Simulation summary

crystal, space group, case, functional, remark, result
niobium tungsten silicide (NbWSi), "Pnma, #62", -, PET-OMat-S (machine-learned potential), -, volume 15.8 Å³/atom
vanadium zinc bromide (VZnBr4), "C2/m, #12", -, PBEsol+DMFT, not the ground state, largest persistent d-electron local moment in the paramagnet 2.987 Bohr magnetons; max. instantaneous d moment 3.078 Bohr magnetons
indium gallium aluminum arsenide (InGa2AlAs4), "Amm2, #38", -1% uniaxial strain parallel to [100], HSE06, -, longest Ga–X distance (X = first-shell neighbor) 2.509 Å; mean lateral strain ε_lat 0.235 %
KTlPb2Cl6, R3, -, r2SCAN, -, volume 33.5 Å³/atom
K2Mg3GeP4, C222, -, Hartree-Fock, -, theoretical bandgap energy 6.96 eV
La-Ag-Zn compound LaAg2Zn2, "Fmmm, #69", -, PET-OMAD-S (machine-learned potential), -, volume 20.1 Å³/atom
CaLa2Zn, P4/mmm, -, MS-PBEl, -, volume 33.9 Å³/atom
InSc2Hf, P4/mmm, -, PBEsol, -, volume 22.0 Å³/atom
yttrium scandium indium nitride (YSc2InN), "P4/mmm, #123", -0.75% uniaxial strain parallel to [110], r2SCAN, -, theoretical bandgap energy 0.00 eV
AgAuCdSiS4, "I-4, #82", -, HSE06, -, volume 22.2 Å³/atom
Mg-Ni compound MgNi5, "Cmmm, #65", -, PBEsol, -, magnetic moment 0.33 μ_B/atom
tantalum nickel silicide (TaNi2Si2), "Fmmm, #69", -, MACE-MPA-0 (machine-learned potential), -, volume 12.7 Å³/atom
CdInPSe, R3m, -, PBEsol, -, volume 26.6 Å³/atom
indium gallium aluminum nitride (In2GaAl2N5), "Imm2, #44", -, r2SCAN, -, crystallographic density Dx 5.624 g/cm³; mean nearest-neighbour (NN) spacing 1.969 Å; a 3.270 Å; cell parameter along the b axis 3.271 Å; lattice parameter c 23.37 Å; average distance from the N site to its 4 nearest neighbors 2.015 Å
GaGeSb, P-3m1, -, HSE06, without LO-TO splitting, highest phonon wavenumber at q = 0 (without LO–TO splitting) 256 1/cm
ZrSSe, P21/m, -1.5% biaxial strain in the (100) plane, optPBE-vdW, -, total energy per atom referenced to zero strain 5.064 meV atom⁻¹; average in-plane stress (tensile positive) -2.113 GPa